Computed values

1. Zn2Cd2SeTe3 (space group R3m, rhombohedral), superlattice, 4/4 stacking: PBEsol E_f -0.4 eV/atom
2. MgSnN2 (magnesium tin nitride) (space group Cm, monoclinic): PET-OMAD-S+D3(BJ) (machine-learned potential) average volume per atom 14 A^3/atom
3. Fe2PtPdSiGe (space group P4mm), 1 + 1 superlattice: PBEsol E_f -0.4 eV/atom
4. lanthanum nickel copper arsenide La2NiCuAs2 (space group P-6m2, hexagonal): PBEsol average volume per atom 20 A^3/atom